Computed values

We ran SCAN on GeSi2 in No. 119 (+0.5% isotropic strain within the (001) plane) and found that its theoretical smallest direct gap is 0.762 eV.